Simulation summary

## Nb5Cr (space group #65), 20 GPa
DFT (PBEsol) results
theoretical electronic band gap: 0.00 eV

## CaPbTe2 (space group #166)
PET-OMAD-S (machine-learned potential) results
remark: without LO-TO splitting
top zone-centre optical mode: 171 cm⁻¹